Computed values

LaBiAl$_2$O$_6$ (space group R3) by DFT-HSE06 → lowest optical phonon at the zone centre (negative if imaginary) 77.46 cm⁻¹